Calculated properties

| compound | symmetry | case | method | result |
|---|---|---|---|---|
| orthorhombic CoNi5Pt6 | #65 | (010)-oriented surface, 5.7 Å film | DFT (PBEsol) | average nearest-neighbor distance ⟨d_NN⟩ 2.560 Å; film thickness measured between the outermost atomic centers 3.717 Å; smallest interatomic separation 2.537 Å |
| orthorhombic GeTaV | #62 | (010)-oriented surface, 6.8 Å film | DFT (r2SCAN) | average nearest-neighbor distance ⟨d_NN⟩ 2.485 Å; film thickness measured between the outermost atomic centers 5.656 Å; smallest interatomic separation 2.371 Å |
| orthorhombic AgHgIS | #19 | (010)-oriented surface, 11.3 Å film | hybrid DFT (HSE06) | average nearest-neighbor distance ⟨d_NN⟩ 2.516 Å; film thickness measured between the outermost atomic centers 10.01 Å; smallest interatomic separation 2.344 Å |
| Ta5W4Al | P4/mmm | (110) surface, 6.9 Å film | DFT (r2SCAN) | average nearest-neighbor distance ⟨d_NN⟩ 2.730 Å; film thickness measured between the outermost atomic centers 5.228 Å; smallest interatomic separation 2.686 Å |
| cubic MnMoV2 | #216 | (110)-oriented surface, 6.2 Å film | DFT (r2SCAN) | average nearest-neighbor distance ⟨d_NN⟩ 2.495 Å; film thickness measured between the outermost atomic centers 4.191 Å; smallest interatomic separation 2.417 Å |
| rhombohedral AsInTeZn | #160 | (11-20)-oriented surface, 10.7 Å film | hybrid DFT (HSE06) | average nearest-neighbor distance ⟨d_NN⟩ 2.539 Å; film thickness measured between the outermost atomic centers 9.168 Å; smallest interatomic separation 2.418 Å |
| Mo6Ta2W | - | (100) slab, about 12 Å thick (on the ordered crystal's own axes), with Ti for the outermost Mo | DFT (PBEsol) | average nearest-neighbor distance ⟨d_NN⟩ 2.641 Å; distance between the outermost atomic planes 11.15 Å; nearest-neighbor distance between a substituted site and the rest of the film 2.607 Å |
| In3IrRh2 | - | (010) slab, about 13 Å thick ({110} on the underlying cubic axes), with Ga for the outermost In | DFT (PBEsol) | average nearest-neighbor distance ⟨d_NN⟩ 2.700 Å; distance between the outermost atomic planes 10.80 Å; nearest-neighbor distance between a substituted site and the rest of the film 2.685 Å |
| orthorhombic Ga3Pd | #63 | (100)-oriented surface, 8.5 Å film | DFT (r2SCAN) | average nearest-neighbor distance ⟨d_NN⟩ 2.504 Å; film thickness measured between the outermost atomic centers 7.001 Å; smallest interatomic separation 2.446 Å |
| tetragonal Cs2Ga3 | #139 | (101)-oriented surface, 11.6 Å film | DFT (r2SCAN) | average nearest-neighbor distance ⟨d_NN⟩ 3.028 Å; film thickness measured between the outermost atomic centers 12.37 Å; smallest interatomic separation 2.515 Å |
| CrPtNi3 | C2/m | (010) surface, 7.2 Å film | DFT (r2SCAN) | average nearest-neighbor distance ⟨d_NN⟩ 2.352 Å; film thickness measured between the outermost atomic centers 5.404 Å; smallest interatomic separation 1.782 Å |
| rhombohedral GeNi2Sr | #166 | (11-20)-oriented surface, 8.2 Å film | DFT (r2SCAN) | average nearest-neighbor distance ⟨d_NN⟩ 2.491 Å; film thickness measured between the outermost atomic centers 6.731 Å; smallest interatomic separation 2.321 Å |
| tetragonal cadmium germanium nitride | #122 | (110)-oriented surface, 8.6 Å film | hybrid DFT (HSE06) | average nearest-neighbor distance ⟨d_NN⟩ 1.909 Å; film thickness measured between the outermost atomic centers 7.589 Å; smallest interatomic separation 1.745 Å |
| hexagonal nickel selenide | #176 | (0001)-oriented surface, 3.7 Å film | DFT (r2SCAN) | average nearest-neighbor distance ⟨d_NN⟩ 2.226 Å; film thickness measured between the outermost atomic centers 2.025 Å; smallest interatomic separation 2.226 Å |
| trigonal silver indium selenide | #156 | (11-20)-oriented surface, 6.4 Å film | DFT (r2SCAN) | average nearest-neighbor distance ⟨d_NN⟩ 2.551 Å; film thickness measured between the outermost atomic centers 5.096 Å; smallest interatomic separation 2.475 Å |
| tetragonal LaMg2Zn4 | #139 | (100)-oriented surface, 6.9 Å film | DFT (r2SCAN) | average nearest-neighbor distance ⟨d_NN⟩ 2.698 Å; film thickness measured between the outermost atomic centers 5.895 Å; smallest interatomic separation 2.508 Å |
| tetragonal Hf4MgN5 | #87 | (100)-oriented surface, 10.6 Å film | DFT (r2SCAN) | average nearest-neighbor distance ⟨d_NN⟩ 2.159 Å; film thickness measured between the outermost atomic centers 9.940 Å; smallest interatomic separation 2.043 Å |
| Na5InS4 | P21/m | (100) surface, 13.4 Å film | hybrid DFT (HSE06) | average nearest-neighbor distance ⟨d_NN⟩ 2.605 Å; film thickness measured between the outermost atomic centers 11.75 Å; smallest interatomic separation 2.420 Å |
| Ti2W3 | R-3m | (0001) surface, 9.1 Å film | DFT (r2SCAN) | average nearest-neighbor distance ⟨d_NN⟩ 2.620 Å; film thickness measured between the outermost atomic centers 7.914 Å; smallest interatomic separation 2.572 Å |
| monoclinic strontium pyroniobate | #12 | (110)-oriented surface, 16.9 Å film | hybrid DFT (HSE06) | average nearest-neighbor distance ⟨d_NN⟩ 1.948 Å; film thickness measured between the outermost atomic centers 15.83 Å; smallest interatomic separation 1.802 Å |
| monoclinic Ba3LaO4 | #12 | (010)-oriented surface, 9.4 Å film | DFT (r2SCAN) | average nearest-neighbor distance ⟨d_NN⟩ 2.448 Å; film thickness measured between the outermost atomic centers 8.006 Å; smallest interatomic separation 2.268 Å |
| hexagonal AuC2SiV4 | #187 | (11-20)-oriented surface, 4.4 Å film | DFT (r2SCAN) | average nearest-neighbor distance ⟨d_NN⟩ 2.086 Å; film thickness measured between the outermost atomic centers 3.540 Å; smallest interatomic separation 1.918 Å |
| EuPd3 | - | (111) slab, about 7 Å thick, with Y for the outermost Eu | DFT (PBEsol) | average nearest-neighbor distance ⟨d_NN⟩ 2.840 Å; distance between the outermost atomic planes 4.691 Å; nearest-neighbor distance between a substituted site and the rest of the film 2.881 Å |
| triclinic I2PdSe6 | #2 | freestanding sheet, 2 layers | HSE06+D3 | average nearest-neighbor distance ⟨d_NN⟩ 2.411 Å; distance between the outermost atomic planes 10.97 Å; average interlayer spacing 6.803 Å |
| AgCu | P4/nmm | (100) surface, 7.1 Å film | DFT (r2SCAN) | average nearest-neighbor distance ⟨d_NN⟩ 2.576 Å; film thickness measured between the outermost atomic centers 5.827 Å; smallest interatomic separation 2.384 Å |
| orthorhombic As2In3Sb | #36 | (110)-oriented surface, 8.6 Å film | DFT (r2SCAN) | average nearest-neighbor distance ⟨d_NN⟩ 2.640 Å; film thickness measured between the outermost atomic centers 8.468 Å; smallest interatomic separation 2.569 Å |
| rhombohedral hafnium(IV) nitride | #166 | (11-20)-oriented surface, 8.5 Å film | hybrid DFT (HSE06) | average nearest-neighbor distance ⟨d_NN⟩ 2.053 Å; film thickness measured between the outermost atomic centers 7.274 Å; smallest interatomic separation 1.942 Å |
| matlockite-type gadolinium oxychloride | - | (100)-oriented surface, 7.8 Å film | DFT (PBEsol) | average nearest-neighbor distance ⟨d_NN⟩ 2.412 Å; film thickness measured between the outermost atomic centers 5.995 Å; smallest interatomic separation 2.154 Å |
| trigonal Mo2Zn | #164 | (10-10)-oriented surface, 15.3 Å film | DFT (r2SCAN) | average nearest-neighbor distance ⟨d_NN⟩ 2.560 Å; film thickness measured between the outermost atomic centers 13.61 Å; smallest interatomic separation 2.408 Å |
| Al2GaHf3NiPd2 | - | (010) slab, about 12 Å thick ({10-10} on the underlying hexagonal axes), with Pt for the outermost Pd | DFT (PBEsol) | average nearest-neighbor distance ⟨d_NN⟩ 2.587 Å; distance between the outermost atomic planes 10.56 Å; nearest-neighbor distance between a substituted site and the rest of the film 2.640 Å |
| LaZnAsN | P63mc | (11-20) surface, 8.0 Å film | DFT (r2SCAN) | average nearest-neighbor distance ⟨d_NN⟩ 2.116 Å; film thickness measured between the outermost atomic centers 6.139 Å; smallest interatomic separation 1.872 Å |
| hexagonal Ni2Ti | #194 | (10-10)-oriented surface, 4.1 Å film | DFT (r2SCAN) | average nearest-neighbor distance ⟨d_NN⟩ 2.377 Å; film thickness measured between the outermost atomic centers 2.859 Å; smallest interatomic separation 2.263 Å |